Computed values

MACE-MPA-0 (machine-learned potential) gives ordered Cd0.5Mg0.125Zn0.375O in P1 a Hill shear modulus of 28.10 GPa, a VRH Young's modulus of 77.44 GPa, a highest zone-center phonon frequency of the computed cell of 509.8 1/cm, an enthalpy of mixing ΔH_mix from the Cm end members CdZnO2 and CdMgO2 of -1.588 meV atom⁻¹, an isotropic Poisson ratio (VRH) of 0.378 and a longitudinal wave velocity of the polycrystalline aggregate of 5.005 km/s.
GGA-PBEsol predicts that AgIBr2 in C2/m has a Hill shear modulus of 6.23 GPa, a VRH Young's modulus of 17.16 GPa, an isotropic Poisson ratio (VRH) of 0.378, a longitudinal wave velocity of the polycrystalline aggregate of 2.404 km/s, a transverse acoustic velocity vT in polycrystalline form of 1.066 km/s and a θD from elastic constants of 115.4 K.
PET-OMat-S (machine-learned potential) gives NiPtAl in Pnma a Hill shear modulus of 50.47 GPa, a VRH Young's modulus of 138.7 GPa, a highest zone-center phonon frequency of the computed cell of 332.2 1/cm, an enthalpy of mixing ΔH_mix from the Pnma end members Pt2Al and Ni2Al of -17.97 meV atom⁻¹, an isotropic Poisson ratio (VRH) of 0.374 and a longitudinal wave velocity of the polycrystalline aggregate of 4.630 km/s.
GGA-PBEsol predicts that BaPd2InAl in P4/nmm has a Hill shear modulus of 18.02 GPa, a VRH Young's modulus of 50.08 GPa, a C11 of 104.8 GPa, a C12 of 56.15 GPa, a C13 of 62.77 GPa and a C33 of 106.1 GPa.